First-principles data

LDA gives a Cl substitutional on S (Cl_S) (next to 5 Zr) in tetragonal HfZr3Si4S4 (I4mm, no. 107) (1 in 8) (remark: doubtful: it includes the strain energy of another functional's geometry) a substitution energy of 0.78 eV.
PBE gives an Al substitutional on Sn (Al_Sn) (next to 6 Se) in monoclinic Pb4Sn3S2Se5 (C2, no. 5) (1 in 6) (remark: doubtful) a substitution energy of 0.19 eV.
rev-vdW-DF2 predicts that a Cu substitutional on Sn (Cu_Sn) (3-fold site) in trigonal SnZnSeTe (P3m1, no. 156) (1 in 8) has a substitution energy of 1.12 eV.
PET-OMAD-S (machine-learned potential) gives an I substitutional on Te (I_Te) (next to 3 Ta) in trigonal TaMoSe2Te2 (P3m1, no. 156) (1 in 8) (remark: doubtful: it includes the strain energy of another functional's geometry) a substitution energy of -0.20 eV.
r2SCAN predicts that a B substitutional on C (B_C) in hexagonal Nb5C2N3 (P-6m2, no. 187) (1 in 8) has a substitution energy of 1.46 eV.
PBEsol gives Zr substituting for Hf in HfTiSi4 (F222) (1 in 6) a substitution energy of -0.09 eV.
PBEsol predicts that S substituting for C in ScTaC2 (R-3m) (1 in 14) has a substitution energy of -1.12 eV.
LDA predicts that a P substitutional on C (P_C) in rhombohedral HfZrCN (R3m, no. 160) (1 in 7) has a substitution energy of 1.07 eV.
PET-OMAD-S (machine-learned potential) predicts that a P substitutional on N (P_N) (next to 1 Ti and 5 Zr) in tetragonal Zr3TiN4 (P4/mmm, no. 123) (1 in 16) has a substitution energy of 3.54 eV.
PBE+D3(BJ) predicts that a Sn substitutional on Al (Sn_Al) in trigonal lithium aluminum disulfide (P3m1, no. 156) (1 in 9) (remark: doubtful: it includes the strain energy of another functional's geometry) has a substitution energy of 2.31 eV.
MACE-MPA-0 (machine-learned potential) predicts that P substituting for Si (next to 1 C) in Si4CGe3 (R3m) (1 in 16) has a substitution energy of -0.19 eV.
r2SCAN gives a Sr substitutional on Ba (Sr_Ba) in tetragonal Ba2ZrRuO6 (P4/mmm, no. 123) (1 in 8) a substitution energy of 0.14 eV.
PBEsol predicts that a N substitutional on O (N_O) in calcite-type magnesium carbonate (1 in 18) has a substitution energy of 4.54 eV.
r2SCAN+rVV10 gives a Sb substitutional on Mo (Sb_Mo) (next to 6 Te) in trigonal Mo2SSeTe2 (P3m1, no. 156) (1 in 8) a substitution energy of 3.43 eV.
r2SCAN+rVV10 gives a Hf substitutional on Nb (Hf_Nb) (site 2 of 4) in triclinic Nb2AsP (P1, no. 1) (1 in 12) (remark: doubtful: it includes the strain energy of another functional's geometry) a substitution energy of -0.34 eV.
MACE-MPA-0 (machine-learned potential) gives Ga substituting for Ge in Ge2SiN4 (I-42d) (1 in 8) a substitution energy of -0.01 eV.
SevenNet-l3i5 (machine-learned potential) predicts that In substituting for Mo in TaMoS2Se2 (P-6m2) (1 in 4) (remark: doubtful: it includes the strain energy of another functional's geometry) has a substitution energy of 2.85 eV.
PBEsol predicts that an I substitutional on S (I_S) in hexagonal NbWS2Se2 (P-6m2, no. 187) (1 in 8) (remark: doubtful: it includes the strain energy of another functional's geometry) has a substitution energy of 1.49 eV.
PET-OMat-S (machine-learned potential) gives a Si substitutional on Ga (Si_Ga) (site 2 of 3) in rhombohedral InGa3O6 (R3, no. 146) (1 in 12) a substitution energy of -0.91 eV.
PBEsol gives a P substitutional on As (P_As) (next to 1 Ga and 3 In) in CuPt-ordered InGaAs2 (R3m, no. 160) (1 in 14) a substitution energy of -0.12 eV.
PBEsol gives a N substitutional on C (N_C) (site 1 of 2) in trigonal ditungsten carbide (P-31m, no. 162) (1 in 9) (remark: doubtful: it includes the strain energy of another functional's geometry) a substitution energy of -0.43 eV.
PET-OMat-S (machine-learned potential) gives Pd at a substitutional site (Pd_Ni) in nickel (1 in 27) a substitution energy of 0.24 eV.
rev-vdW-DF2 predicts that a Sn substitutional on Cr (Sn_Cr) (site 1 of 2) in rhombohedral GeCr2SiTe6 (R3, no. 146) (1 in 6) has a substitution energy of 0.09 eV.
PET-OMat-S (machine-learned potential) gives an In substitutional on Pb (In_Pb) (next to 6 S) in trigonal Pb3S2Se (P-3m1, no. 164) (1 in 12) a substitution energy of 0.51 eV.
SevenNet-0 (machine-learned potential) gives Sb substituting for Ge in GeSi7 (R3m) (1 in 4) a substitution energy of 0.51 eV.
rev-vdW-DF2 predicts that a Mn substitutional on W (Mn_W) in hexagonal TiW2CN2 (P-6m2, no. 187) (1 in 8) (remark: doubtful: it includes the strain energy of another functional's geometry) has a substitution energy of 1.29 eV.
PBE predicts that a Sb substitutional on W (Sb_W) (site 2 of 2) in orthorhombic NbW2MoSe8 (Pmm2, no. 25) (1 in 4) (remark: doubtful: it includes the strain energy of another functional's geometry) has a substitution energy of 3.35 eV.
PBE predicts that a Cu substitutional on Zr (Cu_Zr) in cubic ZrHg3 (Pm-3m, no. 221) (1 in 8) (remark: doubtful: it includes the strain energy of another functional's geometry) has a substitution energy of 1.82 eV.
LDA gives an As substitutional on Se (As_Se) in trigonal vanadium diselenide (P-3m1, no. 164) (1 in 18) (remark: doubtful: it includes the strain energy of another functional's geometry) a substitution energy of 0.99 eV.
PET-OMat-S+D3(BJ) (machine-learned potential) gives In substituting for Mo in WMoSSe3 (P3m1) (1 in 4) a substitution energy of 4.03 eV.
r2SCAN predicts that a Se substitutional on Te (Se_Te) in trigonal Sc6NiTe2 (P31m, no. 157) (1 in 6) (remark: doubtful: it includes the strain energy of another functional's geometry) has a substitution energy of -0.47 eV.
r2SCAN gives Ti substituting for Zr in Zr2CN (R-3m) (1 in 14) a substitution energy of 0.53 eV.